{"formula": "As1 Cd2 P1 Se6", "sg": "R3, no. 146", "case": "two-dimensional (2D) nanosheet, layer number N = 1", "xc": "rVV10", "cleaving energy [J m⁻²]": 0.35}